DFT results

[r²SCAN] ordered Ba₀.₅Ca₀.₅S (C2/m, #12): volume = 28.5 Å^3/atom
[r2SCAN+rVV10] AlSiNSeF₂ (Pm, #6): E_form = -2.22 eV per atom